Calculated properties

Fe3CoNi2 (P4/mmm), +2% biaxial strain in the (001) plane by DFT (PBE) -> electronic density of states near the Fermi level (within about 0.2 eV) 0.910 states/eV per atom, spin polarisation of the electronic states near the Fermi level -64.41 %, maximum local spin moment 2.713 μ_B, E_strain 4.737 meV atom⁻¹, mean in-plane stress (negative in compression) 2.686 GPa
GeSi₃C₃Sn (P3m1) by DFT (r2SCAN) -> electronic density of states near the Fermi level (within about 0.2 eV) 0.125 states/eV per atom
Ta2NbN3 (Amm2) by optB86b-vdW (remark: doubtful) -> electronic density of states near the Fermi level (within about 0.2 eV) 0.051 states/eV per atom
AgCu₂Sn (F-43m) by RPBE -> electronic density of states near the Fermi level (within about 0.2 eV) 0.221 states/eV per atom, ⟨vF⟩ 12.13 10⁵ m/s
titanium(III) nitride (TiN) by DFT (r2SCAN) -> electronic density of states near the Fermi level (within about 0.2 eV) 0.411 states/eV per atom, ⟨vF⟩ 7.252 10⁵ m/s, polycrystalline shear modulus in the Voigt-Reuss-Hill approximation 200.0 GPa, Young's modulus (Voigt–Reuss–Hill average) 490.8 GPa, elastic modulus C11 619.5 GPa, elastic modulus C12 139.9 GPa; vs experimental value: shear modulus = 173 GPa (Brillouin scattering), Young's modulus = 350 GPa, C11 = 625 GPa (cubic), C12 = 165 GPa (cubic)
SrSnPb₂ (P4/mmm) by DFT-LDA (remark: doubtful) -> electronic density of states near the Fermi level (within about 0.2 eV) 0.411 states/eV per atom, ⟨vF⟩ 4.642 10⁵ m/s
InAlPSb (R3m), constrained to the InGaPSb lattice by DFT (PBE) -> electronic density of states near the Fermi level (within about 0.2 eV) 0.075 states/eV per atom
LiCaAlP2 (Pmmm), -2.25% biaxial strain in the (001) plane by PBEsol+D3 -> electronic density of states near the Fermi level (within about 0.2 eV) 0.490 states/eV per atom
indium metal (In) (P6/mmm) by DFT (PBE) -> electronic density of states near the Fermi level (within about 0.2 eV) 0.516 states/eV per atom, ⟨vF⟩ 11.41 10⁵ m/s
D03 triiron aluminide, under 5 GPa by WC -> electronic density of states near the Fermi level (within about 0.2 eV) 0.935 states/eV per atom, ⟨vF⟩ 2.237 10⁵ m/s, spin polarisation of the electronic states near the Fermi level -19.99 %, maximum local spin moment 2.287 μ_B; vs experimental value: Fe3Al (D03, Fm-3m) at ambient pressure: ordered moment = 1.46 μB (for Fe, 298 K, A site, neutron diffraction)
Sr₂HfRuO₆ (I4/m) by DFT (PBE) -> electronic density of states near the Fermi level (within about 0.2 eV) 0.282 states/eV per atom, spin polarisation of the electronic states near the Fermi level -98.77 %, maximum local spin moment 1.401 μ_B
TaRu (R-3m) by rev-vdW-DF2 -> electronic density of states near the Fermi level (within about 0.2 eV) 1.065 states/eV per atom, ⟨vF⟩ 4.864 10⁵ m/s
CoPt₂NiSi₄ (Pm), -3% (010) biaxial strain by DFT (PBEsol) (remark: doubtful: the average over energy may be far from the value at the Fermi level itself, and can even change the other way) -> electronic density of states near the Fermi level (within about 0.2 eV) 0.276 states/eV per atom
YSc₂N₃ (I4/mmm), -0.75% (110) biaxial strain by DFT (PBEsol) -> electronic density of states near the Fermi level (within about 0.2 eV) 0.026 states/eV per atom, E_strain 2.101 meV atom⁻¹, mean in-plane stress (negative in compression) -3.438 GPa
Ru₂Co (C2/c), constrained to the Ru₂Rh lattice by TPSS -> electronic density of states near the Fermi level (within about 0.2 eV) 1.111 states/eV per atom, spin polarisation of the electronic states near the Fermi level -9.22 %, maximum local spin moment 1.196 μ_B
WNbP2Br2 (P-6m2), +1.6% biaxial strain in the (0001) plane, other dimensions held by r²SCAN+rVV10 -> electronic density of states near the Fermi level (within about 0.2 eV) 0.694 states/eV per atom
dizirconium silicide (Zr₂Si) (I4/mcm) by DFT (PBE) -> electronic density of states near the Fermi level (within about 0.2 eV) 0.500 states/eV per atom
PbZrNAs (P3m1) by DFT-LDA -> electronic density of states near the Fermi level (within about 0.2 eV) 0.423 states/eV per atom, ⟨vF⟩ 6.801 10⁵ m/s
BaSrZnAs₂ (P3m1) by DFT (PBE) (remark: doubtful) -> electronic density of states near the Fermi level (within about 0.2 eV) 0.144 states/eV per atom
Co₂AgAl (Fm-3m) by PW91 -> electronic density of states near the Fermi level (within about 0.2 eV) 1.251 states/eV per atom, ⟨vF⟩ 2.168 10⁵ m/s, spin polarisation of the electronic states near the Fermi level -66.78 %, maximum local spin moment 0.728 μ_B
nickel monoselenide (NiSe) (P6₃/mmc), constrained to the NiS lattice by DFT (PBE) -> electronic density of states near the Fermi level (within about 0.2 eV) 0.508 states/eV per atom, ⟨vF⟩ 4.666 10⁵ m/s, maximum local spin moment 0.000 μ_B
Ti2TaPd3Si3 (Amm2), +1.5% shear strain between [010] and [100] by DFT (r2SCAN) -> electronic density of states near the Fermi level (within about 0.2 eV) 0.440 states/eV per atom, E_strain 1.295 meV atom⁻¹, τ_shear 1.861 GPa
HfAu₂ (I4/mmm), under 2 GPa by DFT (PBEsol) -> electronic density of states near the Fermi level (within about 0.2 eV) 0.471 states/eV per atom, ⟨vF⟩ 3.078 10⁵ m/s
Co₆ZnGeC₂ (P4/mmm), +0.8% (001) biaxial strain by DFT (PBE) (remark: doubtful) -> electronic density of states near the Fermi level (within about 0.2 eV) 0.580 states/eV per atom
Hf₂ZrSe₃Te₃ (P3m1), -0.5% (0001) biaxial strain by r²SCAN+rVV10 -> electronic density of states near the Fermi level (within about 0.2 eV) 0.181 states/eV per atom
NaCaAlAs2 (Pmmm) by DFT (PBE) (remark: doubtful: the k-mesh, or the interpolation on it, may be too coarse) -> electronic density of states near the Fermi level (within about 0.2 eV) 0.501 states/eV per atom
GaBNAs (Pmm2) by revTPSS -> electronic density of states near the Fermi level (within about 0.2 eV) 0.353 states/eV per atom, ⟨vF⟩ 5.842 10⁵ m/s
MgHgZn₂ (Fm-3m), constrained to the MgAuZn₂ lattice by DFT (PBE) -> electronic density of states near the Fermi level (within about 0.2 eV) 0.285 states/eV per atom, ⟨vF⟩ 11.92 10⁵ m/s
TiVSi4 (F222), +2% biaxial strain in the (100) plane by DFT (r2SCAN) -> electronic density of states near the Fermi level (within about 0.2 eV) 0.351 states/eV per atom, E_strain 12.96 meV atom⁻¹, mean in-plane stress (negative in compression) 7.473 GPa
Mg₄PdZn (C2/m), +1% [010] uniaxial strain by DFT (PBE) -> electronic density of states near the Fermi level (within about 0.2 eV) 0.278 states/eV per atom
NbWSe₂Te₂ (P3m1), -1.5% (0001) biaxial strain by rev-vdW-DF2 -> electronic density of states near the Fermi level (within about 0.2 eV) 0.612 states/eV per atom, E_strain 6.295 meV atom⁻¹, mean in-plane stress (negative in compression) -2.691 GPa
Mo2N (I41/amd), +1% biaxial strain in the (001) plane by DFT (PBEsol) -> electronic density of states near the Fermi level (within about 0.2 eV) 0.697 states/eV per atom, E_strain 3.680 meV atom⁻¹, mean in-plane stress (negative in compression) 4.957 GPa